a-InGaZnO4 at a low density of 5.24 g/cm³, O atom (bonded to 2 In, 1 Ga and 1 Zn; 2.96 Å from the defect) at interstitial H (charge -1; as H on metal; nearest metals Zn at 1.7 Å, Zn at 1.8 Å, Zn at 2.9 Å, In at 3.0 Å and Ga at 3.6 Å) by r2SCAN (remark: not checked against measurements; a learned potential made the glass; usually not the lowest form at this charge; includes a lasting rearrangement of the glass; without the cell's charged background, about 0.2 eV higher per unit of positive charge; with the core hole its sign may differ) → initial-state oxygen 1s core-electron binding energy minus its mean value in the film without defects 0.17 eV, initial-state O 1s core-level binding energy shift relative to the same atom in the defect-free structure -0.33 eV